Crystal & Theory & Remark & Result \\
\hline
the reaction WHO2Cl* → WO2Cl* + H* on W(110) & r²SCAN+rVV10//rev-vdW-DF2 & the same calculation in rev-vdW-DF2 missed its lab check; the top lies below the separated reactants or products & reaction barrier measured from the adsorbed reactant -0.02 eV \\
CNH(ads) → NH(ads) + C(ads) on Si-terminated CoSi2(111) & rev-vdW-DF2 & this method missed its lab check; the surface itself rearranges & reaction barrier measured from the adsorbed reactant 1.59 eV \\
reaction Ru(C2H5)Cp(CO)2* → Ru(C2H5)(CO)2* + (Cp)* on Ru(10-15) & RPBE//rev-vdW-DF2 & an earlier saddle may be higher; only an estimate, as no saddle converged & reaction barrier measured from the adsorbed reactant 0.25 eV; transition-state energy referenced to the vapor-phase reactant -0.44 eV \\
the reaction Al(EtCp)Cl* → AlCl* + (EtCp)* on Al/Ni-terminated NiAl(110) & r²SCAN+rVV10//rev-vdW-DF2 & the same calculation in rev-vdW-DF2 missed its lab check; the saddle has no imaginary mode on a rigid slab & reaction barrier measured from the adsorbed reactant 0.44 eV \\
reaction HCl* → Cl* + H* on Mo/N-terminated β-Mo2N(001) & optB88-vdW//rev-vdW-DF2 & the same calculation in rev-vdW-DF2 missed its lab check & reaction barrier measured from the adsorbed reactant 0.08 eV; transition-state energy referenced to the vapor-phase reactant -0.39 eV \\
dissociation of adsorbed AlH(CH3)2Cl into AlH(CH3)2* and Cl* on Al-terminated Al3Ta(110) & RPBE//rev-vdW-DF2 & - & reaction barrier measured from the adsorbed reactant 0.75 eV \\
the reaction CHCHCHCCH* → CHCHCCH* + CH* on Al-terminated θ-CuAl2(001) & r²SCAN+rVV10//rev-vdW-DF2 & the same calculation in rev-vdW-DF2 missed its lab check & reaction barrier measured from the adsorbed reactant 1.36 eV \\
dissociation of adsorbed MoOI into MoI* and O* on Si-terminated Mo3Si(110) & optB88-vdW//rev-vdW-DF2 & the same calculation in rev-vdW-DF2 missed its lab check & reaction barrier measured from the adsorbed reactant 0.96 eV \\
Ti(CH3)2Cl2* → Ti(CH3)Cl2* + CH3* on the Al-terminated γ-TiAl (110) surface & rev-vdW-DF2 & this method missed its lab check & reaction barrier measured from the adsorbed reactant 0.73 eV \\
decomposition of adsorbed Mo(OH)Cl4 to adsorbed MoCl4 and adsorbed OH on the Mo(111) surface & rev-vdW-DF2 & this method missed its lab check; the path may rise further; only an estimate, as no saddle converged; further bonds break past the saddle; the top lies below the separated reactants or products & reaction barrier measured from the adsorbed reactant 0.01 eV \\
COH(a) → CO(a) + H(a) on CoAl(110)-Al/Co & rev-vdW-DF2 & this method missed its lab check & reaction barrier measured from the adsorbed reactant 0.89 eV \\
reaction Ta(NH2)* → Ta* + NH2* on N-terminated ε-TaN(10-11) & optB88-vdW//rev-vdW-DF2 & the same calculation in rev-vdW-DF2 missed its lab check & reaction barrier measured from the adsorbed reactant 0.97 eV \\
loss of one H atom from adsorbed CH2OH to the surface, forming HCHO* and H*, on Si-terminated MoSi2(112) in the tetragonal phase & RPBE//rev-vdW-DF2 & - & reaction barrier measured from the adsorbed reactant 1.26 eV \\
the reaction SiICH2CHCH2* → SiCH2CHCH2* + I* on Si-terminated PtSi(011) (axes b < a < c) & optB88-vdW//rev-vdW-DF2 & the same calculation in rev-vdW-DF2 missed its lab check & reaction barrier measured from the adsorbed reactant 0.46 eV \\
dissociation of adsorbed HCN into adsorbed CH and N on Rh(111) & optB88-vdW//rev-vdW-DF2 & the same calculation in rev-vdW-DF2 missed its lab check & reaction barrier measured from the adsorbed reactant 0.94 eV; transition-state energy referenced to the vapor-phase reactant -0.48 eV \\
the reaction CH2C(O)O* → CH2CO* + O* on Cu(111) & rev-vdW-DF2 & this method missed its lab check; the top lies below the separated reactants or products & reaction barrier measured from the adsorbed reactant 0.92 eV \\